crystal & symmetry & case & method & remark & result \\
\hline
Ag3Al5 & P2/m & neutral Ag-on-Al antisite (next to 3 Ag and 9 Al), 32-atom cell, Ag-rich & MS-PBEl & doubtful: it includes the strain energy of another functional's geometry & defect formation enthalpy ΔH$_{f}$ -0.15 eV \\
orthorhombic Sc$_{4}$As$_{3}$Te & Cmmm & substitutional molybdenum impurity at the scandium site (next to 5 As and 1 Te), 1-in-16 replacement & DFT (PBEsol) & - & ΔE$_{sub}$ 3.68 eV \\
Mg5VRh6 & Cmmm & (010) surface, 6.5 Å film & DFT (PBEsol) & - & surface formation energy 1.58 J/m^2 \\
Ca3Ir2B & C2/c & neutral Ca vacancy (3-fold site), 24-atom cell, from the pure elements & r2SCAN meta-GGA & - & defect formation enthalpy ΔH$_{f}$ 2.11 eV \\
monoclinic Y$_{3}$Pt$_{2}$Ni (001) & P2$_{1}$/m & 10.5 Å thick layer & r2SCAN meta-GGA & - & average distance from each atom to its closest neighbor 2.780 angstrom; extent of the slab's atomic coordinates along the surface normal 9.393 angstrom; separation of the closest pair of atoms 2.676 angstrom \\
rhombohedral SrCd$_{12}$C$_{13}$N$_{26}$ & R$\bar{3}$ & - & HISS & - & computed maximum bandgap in the neighbourhood of the Fermi energy 4.321 eV; computed E$_{LUMO}$ − E$_{HOMO}$ 4.321 eV \\
La4IrSe2S & P2/m & neutral Se-on-S antisite, 32-atom cell & r²SCAN+D3(BJ)-ATM & - & average DOS within approximately ±0.4 eV of the Fermi level 0.646 states/eV per atom \\
tetragonal Hf$_{3}$Mn$_{2}$Ir & P4/mmm & - & SCAN+rVV10 & doubtful: it includes the strain energy of another functional's geometry & formation enthalpy -0.48 eV/atom \\
tetragonal Cd$_{2}$Hg$_{2}$ZnTe$_{5}$ (100) & I$\bar{4}$m2 & 4.5 Å thick layer & r2SCAN meta-GGA & - & surface formation energy 0.19 J/m^2 \\
rhombohedral MgSn$_{2}$ & R32 & substitutional manganese impurity at the magnesium site, 1-in-8 replacement & r2SCAN meta-GGA & doubtful: it includes the strain energy of another functional's geometry & ΔE$_{sub}$ 0.49 eV \\
Heusler FeCo$_{2}$Ga & - & substitutional titanium impurity at the gallium site, 1-in-8 replacement & PBEsol+DMFT & - & largest lasting magnetic moment of any d shell in the paramagnetic regime 2.630 μ_B; instantaneous d-shell moment (maximum over sites) 2.817 μ_B \\
EuI2 & P21/c & (001) surface, 7.7 Å film & HISS & - & conduction band minimum below the vacuum level 2.13 eV \\
rhombohedral La$_{3}$ZnN (11$\bar{2}$0) & R$\bar{3}$c & 14.1 Å thick layer & SCAN+rVV10 & - & work function φ 2.35 eV \\
monoclinic Ca$_{3}$Mg$_{2}$Ga$_{4}$ (110) & C2/m & 12.4 Å thick layer & DFT (PBEsol) & - & average distance from each atom to its closest neighbor 2.788 angstrom; extent of the slab's atomic coordinates along the surface normal 11.16 angstrom; separation of the closest pair of atoms 2.535 angstrom \\
monoclinic Ru$_{10}$CuRh$_{5}$Pt$_{4}$ & Cm & middle pair & DFT (PBEsol) & doubtful & pair binding energy (negative = bound) -0.022 eV \\
ScAgZn2 & Fm-3m & (110) surface, 4.5 Å film & DFT (PBEsol) & - & work function φ 4.13 eV \\
hexagonal Ti$_{4}$SnN$_{2}$O & P$\bar{6}$m2 & - & SevenNet-l3i5 (machine-learned potential) & - & lowest optical-branch frequency at the BZ center (negative for an imaginary mode) 74.31 1/cm \\
orthorhombic BaSr$_{4}$Ca & Amm2 & - & r2SCAN meta-GGA & - & computed bandgap 0.00 eV \\
triclinic CaAl$_{3}$Ge & P1 & neutral missing aluminum atom (site 2 of 3), supercell size: 25 atoms & r2SCAN meta-GGA & - & average DOS within approximately ±0.4 eV of the Fermi level 0.377 states/eV per atom \\
monoclinic Fe$_{6}$Ga$_{2}$Al (100) & C2/m & 3.9 Å thick layer & HSE06 hybrid DFT & doubtful: it includes the strain energy of another functional's geometry & surface formation energy 1.62 J/m^2 \\
trigonal CoAl$_{3}$ & P$\bar{3}$m1 & - & r2SCAN meta-GGA & - & magnetic moment 0.21 μB per atom \\
tetragonal ScRhIn$_{5}$ & P4/mmm & neutral indium-on-scandium antisite defect, supercell size: 28 atoms & optB88-vdW & - & average DOS within approximately ±0.4 eV of the Fermi level 0.396 states/eV per atom \\
cubic Cs$_{2}$TlRuF$_{6}$ (110) & Fm$\bar{3}$m & 13.0 Å thick layer & DFT (PBEsol) & - & work function φ 3.66 eV \\
monoclinic Ti$_{2}$ZrMoSe$_{8}$ & C2/m & - & r2SCAN meta-GGA & - & average DOS within approximately ±0.4 eV of the Fermi level 0.309 states/eV per atom; maximum spin magnetic moment on a single atom 1.585 μ_B \\